Computed values

Q: What does LDA give for MnFe₂ (Cmmm, orthorhombic) (ε_biax = +1.5% in the (001) plane, all other strains zero)?
A: The average DOS within approximately ±0.2 eV of the Fermi level is 1.341 states/eV per atom, the degree of spin polarisation around EF is 48.12 % and the largest on-site spin moment is 2.233 Bohr magnetons.

Q: What does r²SCAN give for Ta₂WC₃ (P-3m1, trigonal)?
A: The E_f is -0.39 eV atom⁻¹.

Q: What does RPBE give for Tl₂Te₅ (I4/m, tetragonal)?
A: The incompressibility is 10 GPa.

Task: estimate the RPBE result for NbTi3O8 (P2/m) (+4.5% shear strain between [010] and [001]) (remark: doubtful).
Answer: average DOS within approximately ±0.4 eV of the Fermi level 0.340 states/eV per atom

Task: estimate the MACE-MPA-0 (machine-learned potential) result for ZrHfO₄ (R-3m, rhombohedral).
Answer: c44 166.9 GPa, νH 0.328, polycrystalline P-wave velocity 6.621 km s⁻¹, shear sound speed (polycrystalline) 3.353 km s⁻¹ and Debye temperature derived from elastic moduli 500.8 K

Q: What does PBE give for half-Heusler ScNiSb?
A: The incompressibility is 104 GPa.

Task: estimate the r2SCAN+D3(BJ) result for Mg2EuCu9 (P63/mmc) (remark: doubtful).
Answer: average DOS within approximately ±0.4 eV of the Fermi level 0.609 states/eV per atom and degree of spin polarisation around EF 41.29 %

Q: What does HSE03 give for alpha-cristobalite SiO2 (P41212) (-0.75% biaxial strain in the (001) plane)?
A: The computed bandgap energy is 7.14 eV.
Experimentally, unstrained SiO2 (hexagonal, P3121) has a band gap of 8.9 eV (direct).